crystal, space group, theory, remark, result
KLi2AgI4, "Aem2, orthorhombic", HISS, -, directionally averaged hole effective mass (harmonic mean) 2.383 m_e
Ga5As3Se3, "Pmm2, orthorhombic", HISS, -, directionally averaged hole effective mass (harmonic mean) 0.644 m_e; Voigt–Reuss–Hill shear modulus 33.61 GPa; VRH Young's modulus 83.66 GPa; Voigt-Reuss-Hill Poisson ratio ν_VRH 0.244; polycrystalline P-wave velocity 4.389 km/s; isotropic aggregate VS 2.552 km/s
Ca3Nb2O8, "C2/m, monoclinic", PBEsol, -, directionally averaged hole effective mass (harmonic mean) 2.391 m_e
Cs2GeCl5Br, "I4mm, tetragonal", r2SCAN, doubtful, directionally averaged hole effective mass (harmonic mean) 1.570 m_e